| formula | space group | functional | computed band-gap energy [eV] |
|---|---|---|---|
| Ca3As4 | Fdd2 | GW (G0W0@r2SCAN) | 1.22 |